Computed values

[r²SCAN + spin-orbit coupling] Co₃Al [Cmcm, orthorhombic]: magnetocrystalline anisotropy energy per unit volume = 0.24 MJ/m³, magnetic anisotropy energy (MAE) = 0.023 meV per magnetic atom, anisotropy field = 0.48 T, magnetic hardness parameter κ = 0.44, upper bound on (BH)_max = 299 kJ/m³, spin magnetisation = 1.26 T